Calculated properties

[WC] LiVO2 (P4/mmm): electronic density of states near the Fermi level (within about 0.4 eV) = 0.509 states/eV per atom, maximum local spin moment = 1.246 Bohr magnetons
[GGA-PBEsol] rock-salt CrN, (110) surface, 7.2 Å film (remark: not the ground state; doubtful): magnetization M = 0.34 μB/atom
[PBEsol+D3(BJ)] GaAlPSb (R3m): electronic density of states near the Fermi level (within about 0.4 eV) = 0.053 states/eV per atom
[HSE] zinc-blende BP, (110) surface, 16.0 Å film: calculated electronic band gap = 1.20 eV [measured: bulk BP (zinc blende, F-43m): band gap 2.0 eV]
[SCAN] Sn3GeO8 (Pmmm): calculated widest band gap in the vicinity of the Fermi level = 0.925 eV, calculated HOMO-LUMO energy gap ΔEHL = 0.925 eV
[GGA-PBEsol] LiBiO₃ (R-3c), (11-20) surface, 10.8 Å film: calculated direct band gap = 0.157 eV [measured: bulk LiBiO3 (Pccn): optical gap 1.7 eV (diffuse reflectance)]
[GGA-PBE] antifluorite Li2S (Fm-3m): static dielectric constant = 7.8
[r²SCAN+D3(BJ)] HfZrBr₈ (P2), substitutional Te on the Br site (site 2 of 4), 1 in 32 (remark: doubtful: it includes the strain energy of another functional's geometry): substitutional energy = 2.75 eV